First-principles data

r²SCAN+rVV10 predicts that R3c BaB2O4(11-20) on top of R-3m Sb2Te3(0001) has a work of separation (WoS) of 0.34 J/m², a minimum interfacial distance of 2.60 Å and an interfacial dipole of -0.73 eV.

r²SCAN+rVV10 predicts that P6_3/mmc InGaO3(10-12) on top of P2_1/c Ba3As14(001) has a work of separation (WoS) of 0.72 J/m², a minimum interfacial distance of 1.82 Å and an interfacial dipole of 0.27 eV.